| crystal | symmetry | system | method | result |
|---|---|---|---|---|
| Ge<sub>2</sub>Sc<sub>2</sub>S<sub>2</sub>Te<sub>3</sub> | #8 | - | WC | electron effective mass 0.51 m_0 |
| PdCo<sub>2</sub>Fe<sub>3</sub> | #65 | keeping the Fe<sub>3</sub>Co<sub>2</sub>Ni lattice | PBE | total magnetic moment per atom 2.0 μB per atom |
| ordered Sn<sub>0.5</sub>Si<sub>0.5</sub>O<sub>2</sub> | #65 | (010) plane strained biaxially by +0.5% | rigid-ion Morse (force field) | lowest optical-branch frequency at the BZ center (negative for an imaginary mode) -226.5 cm-1 |
| CuCd2ZnO4 | Amm2 | - | r2SCAN+D4 | total magnetic moment per atom 0.1 μB per atom |